Computed values

Formula, Space group, Functional, Remark, Result, experimental value
Ba3HoO9Ru2, No. 194, DFT-r2SCAN, -, distance to the next valence band of its spin 0.07 eV, -
B2MgRu2, No. 127, DFT-r2SCAN, -, wavelength (dip in reflectance) 420 nm; reflectance (dip in reflectance) 33 %, -
CuInS3Sr, No. 11, DFT-r2SCAN, -, hole mass (along b) 0.48 m_e; hole mass (at 2° from a) 31 m_e, -
GeSb2Sr5, No. 62, r2SCAN+rVV10, -, field gradient Vzz (Ge) 7.81 ×10²¹ V/m²; field gradient's asymmetry (Ge) 0.79; quadrupole coupling size (Ge) 37.0 MHz; highest NQR line (Ge) 5.84 MHz; field gradient Vzz (Sb) 4.68 ×10²¹ V/m²; field gradient's asymmetry (Sb) 0.94, -
CuC5NH5Cl3, No. 2, r2SCAN+rVV10, -, gap slope with pressure -23.1 meV/GPa; theoretical gap slope with log volume 0.47 eV; theoretical least direct gap slope with log volume 0.11 eV; log moment slope with log volume 0.06; hydrostatic bulk modulus 20.5 GPa, -
AuCl, No. 141, r2SCAN+rVV10, -, distance to the next valence band 0.58 eV, -
Bi3K3S8U, No. 166, r2SCAN+rVV10, -, net moment 0.00 μB per atom, -
La3Fe2Si7, Cmmm, DFT-r2SCAN, -, plasma frequency 2.25 eV; rms Fermi velocity 3.11 ×10⁵ m/s; resistivity times mean free path 34.0 ×10⁻¹⁶ Ω m²; lowest plasma frequency 1.46 eV; highest plasma frequency 2.82 eV; resistivity times mean free path along best axis 23.8 ×10⁻¹⁶ Ω m², -
O23Rb6Si10, No. 38, DFT-HSE06, -, theoretical least direct gap 6.27 eV; theoretical band gap with spin-orbit coupling 6.17 eV, -
Pd5Pt5Zr2, No. 12, DFT-r2SCAN, -, colour CIELAB (L*) 81; colour CIELAB (a*) 0.00; colour CIELAB (b*) 1; colour CIELAB (C*) 1, -
InRu3Zr2, No. 123, DFT-r2SCAN, -, theoretical band gap 0.00 eV, -
Ir3RhY4, No. 123, DFT-r2SCAN, -, volume 19.9 Å³ per atom, -
F4Rh, No. 43, DFT-r2SCAN, -, shear modulus 21.8 GPa; Young's modulus 55.4 GPa; Poisson ratio 0.27; density 4.73 g/cm³; hydrostatic bulk modulus 31.6 GPa; universal anisotropy index 2.0, -
Sc4MgAgGa2, R-3m, DFT-r2SCAN, -, field gradient Vzz (Ga) 0.03 ×10²¹ V/m², -
Mn2S4Zn, No. 227, DFT-HSE06, -, theoretical band gap 0.00 eV, -
InMnRh2, No. 123, DFT-r2SCAN, -, resistivity times mean free path along worst axis 21.4 ×10⁻¹⁶ Ω m²; spin polarisation of current 8 %, -
AlB2Mn2, No. 127, DFT-r2SCAN, -, sunlight absorbed by an opaque piece 49 %; daylight through a 10 nm film 21 %; width of hyperbolic range 0.00 eV; mean interband ε2 from 800 to 2500 nm 27, -
BaBr8Ga2, No. 13, r2SCAN+rVV10, -, mean Bader charge (Ba) 1.58 e; mean Bader charge (Ga) 1.41 e; mean Bader charge (Br) -0.55 e, -
Np2Rb3ScTe6, No. 12, r2SCAN+rVV10, -, nearest neighbours (Sc–Te) 2.99 Å; nearest neighbours (Np–Te) 3.16 Å; nearest neighbours (Rb–Te) 3.58 Å, -
Ga3SnZn3, No. 194, DFT-r2SCAN, -, "electrons per atom (filled shells, Zn 3d) 10; band centre from the Fermi level (filled shells, Zn 3d) -7.80 eV; electrons per atom (filled shells, Ga 4s) 1.3; band centre from the Fermi level (filled shells, Ga 4s) -5.80 eV; electrons per atom (filled shells, Ga 4p) 2.2; band centre from the Fermi level (filled shells, Ga 4p) -3.87 eV", -
AgOPrSe, No. 129, DFT-r2SCAN, 4f levels left out, energy above hull 0.0 meV/atom; density 7.21 g/cm³, -
Ra3Se4Sr, No. 65, DFT-HSE06, -, theoretical band gap 2.96 eV, -
Na2MnGe2Se6, I4/mcm, r2SCAN+rVV10, -, energy above hull 6 meV/atom; cohesive energy 3.47 eV/atom; density 4.20 g/cm³, "Na2MnGe2Se6 (tetragonal): density 4.15 g/cm³ (153 K, calculated from X-ray cell)"
CdCl2-type Cl2Co, No. 166, r2SCAN+U+rVV10, -, bulk modulus 28 GPa, bulk modulus 22.9 GPa